Calculated properties

Compound	Space group	Case	Method	Remark	Surface energy [J/m2]
NiAs-type MgTe (11-24) surface	P6<sub>3</sub>/mmc	-	GGA-PBEsol	-	0.44
CaGe(BO<sub>3</sub>)<sub>2</sub> (10-14) surface	R-3	-	r²SCAN	-	0.81
Nb<sub>12</sub>RhGe<sub>3</sub> (111) surface	Fm-3	-	r²SCAN	-	2.24
ScMo<sub>2</sub>B<sub>4</sub>P (11-26) surface	P-6m2	-	r²SCAN	-	2.09
PtS2	Fd-3m	(100) surface	r²SCAN	-	0.92
GdIr<sub>3</sub>O<sub>6</sub> (130) surface	C2/m	-	r²SCAN	-	1.44
ScBe<sub>2</sub> (11-22) surface	P6/mmm	-	r²SCAN	perhaps lowered by a distortion	1.59
TiMoC2	C2/m	(31-1) surface	r²SCAN	-	1.38
Tl<sub>2</sub>BiInSe<sub>4</sub> (0001) surface	R-3m	-	r²SCAN	-	0.21
Sb2Te3	P-3m1	(0001) surface	r2SCAN+rVV10	-	0.15
CaBeO<sub>2</sub> (02-21) surface	P3<sub>1</sub>21	-	r²SCAN	-	1.42
Rb<sub>2</sub>Pd (331) surface	Fm-3m	-	r²SCAN	-	0.18
FePtSb<sub>6</sub> (201) surface	Pn-3	non-spin-polarized	r²SCAN	may be polar	1.02
MgIn4Se7	P21	(001) surface	r²SCAN	-	0.43
NbGaSi (100) surface	Fdd2	-	r²SCAN	-	1.97
TaBe<sub>3</sub> (0001) surface	R-3m	-	r²SCAN	-	2.85
TaIrSi (111) surface	F-43m	-	r2SCAN+rVV10	may be polar	2.64
Au<sub>6</sub>SnGe<sub>3</sub>Si<sub>6</sub>P<sub>12</sub> (10-11) surface	R3m	-	r²SCAN	may be polar	0.87
TiSe<sub>7</sub> (100) surface	P2<sub>1</sub>/m	-	r2SCAN+D4	-	0.12
Pb2CdS3	P-3m1	(01-12) surface	r²SCAN	-	0.24
Li<sub>5</sub>SiSb<sub>4</sub> (001) surface	C2/m	-	r²SCAN	-	0.32
MgTiNi2Bi2	I-42d	(100) surface, no spin	r²SCAN	-	1.29
Na<sub>2</sub>ZnF<sub>4</sub> (101) surface	Pbam	-	r²SCAN	-	0.52
Cd<sub>4</sub>OS<sub>3</sub> (230) surface	Pmn2<sub>1</sub>	-	r²SCAN	-	0.48
CsIn<sub>2</sub>Sb<sub>2</sub> (10-11) surface	P-3m1	-	r2SCAN+rVV10	-	0.39
HfBeGe (10-11) surface	P6<sub>3</sub>/mmc	-	r²SCAN	-	2.00
Zn4CoS5	I-4	(312) surface	r²SCAN	-	0.61
TaRu<sub>3</sub>C (310) surface	Pm-3m	-	r²SCAN	-	2.14
Hf5Si3B	P63/mcm	(21-30) surface	GGA-PBEsol	-	2.27
Pb<sub>4</sub>Sn<sub>2</sub>TaSbO<sub>13</sub> (001) surface	P2<sub>1</sub>	-	r²SCAN	perhaps lowered by a distortion	1.00
rutile CuF<sub>2</sub> (100) surface	P4<sub>2</sub>/mnm	-	r²SCAN	-	0.30
NaZrSe<sub>2</sub> (100) surface	I4<sub>1</sub>/amd	-	r²SCAN	-	0.29